Computed values

With DFT-PBE, we obtain for tetragonal Mn3Fe3Sn2 (space group P4mm, no. 99) (remark: doubtful: it includes the strain energy of another functional's geometry) a heat of formation of 0.21 eV atom⁻¹.
With PBE0@PBE, we obtain for orthorhombic MgPb2Se2Te (space group Imm2, no. 44) a calculated band gap of 1.67 eV.